H-passivated Si(110), reaction SiHCl(g) + H* → SiH2Cl* (insertion in a surface bond) at a surface Si atom, 1.25 nm² cell by transition-state theory on r²SCAN+rVV10 (remark: not checked against measurements) => lg(r/s⁻¹) per free surface site, gas → TS, 1 Torr, 800 °C 4.5, lg(r/s⁻¹) per free surface site, gas → TS, 1 Torr, 1000 °C 4.1, log10 of the surface reaction rate constant in s⁻¹, starting from the adsorbed state, at 400 °C 11.8, log10 of the surface reaction rate constant in s⁻¹, starting from the adsorbed state, at 600 °C 11.9, log10 of the surface reaction rate constant in s⁻¹, starting from the adsorbed state, at 800 °C 12.0, log10 of the surface reaction rate constant in s⁻¹, starting from the adsorbed state, at 1000 °C 12.1